First-principles data

oxygen vacancy with incorporated sulfur near the interface between amorphous SiO2 and the amorphous InGaZnO4 beneath it, 0.3 Å into the amorphous SiO2 from interface 1 | TASK (remark: one site in one model; a metastable level in HSE06; the passivant doesn't stay bonded at the defect; includes a wider rearrangement of the stack; its depth differs with its charge; the same calculation in HSE06 missed its lab check) | Et − Ev (+4/+3), a-InGaZnO4: 1.15 eV
an O vacancy with added NH near the interface of amorphous Al2O3 on amorphous InGaZnO4, 0.7 Å into the amorphous InGaZnO4 from interface 2 | HISS (remark: one site in one model; a metastable level in HSE06; the passivant doesn't stay bonded at the defect; includes a wider rearrangement of the stack; an unsure charge correction; the same calculation in HSE06 missed its lab check) | Et − Ev (+6/+4), a-InGaZnO4: 1.83 eV